{"formula": "orthorhombic ordered Zn0.5Cd0.25Hg0.25S0.75Se0.25", "sg": "Amm2, #38", "xc": "HSE06", "mean distance from Zn to its 4 nearest neighbours [Å]": 2.399}